kieserite-type MnSeO4·H2O by r²SCAN+U -> electron density of states mass 0.54 m_e, effective density of conduction states at 300 K 1e+19 per cm³, distance to the next conduction band of its spin 1.30 eV, hole mass 7.1 m_e, hole density of states mass 5.4 m_e, effective density of valence states at 300 K 3.1e+20 per cm³
Ba2PoI2 (P-3m1) by r²SCAN+rVV10 -> electron density of states mass 1.2 m_e, effective density of conduction states at 300 K 3.3e+19 per cm³, distance to the next conduction band 1.51 eV, hole mass 1.9 m_e, hole density of states mass 3.3 m_e, effective density of valence states at 300 K 1.5e+20 per cm³
Na2LiCoF6 (I4/m) by r²SCAN+U -> electron density of states mass 8.0 m_e, effective density of conduction states at 300 K 5.7e+20 per cm³, distance to the next conduction band 0.11 eV, hole mass 6.3 m_e, hole density of states mass 13 m_e, effective density of valence states at 300 K 1.1e+21 per cm³
C2HN3 (Cmc2_1) by r2SCAN -> electron density of states mass 0.61 m_e, effective density of conduction states at 300 K 1.2e+19 per cm³, distance to the next conduction band 1.75 eV, hole mass 1.4 m_e, hole density of states mass 2.4 m_e, effective density of valence states at 300 K 9.2e+19 per cm³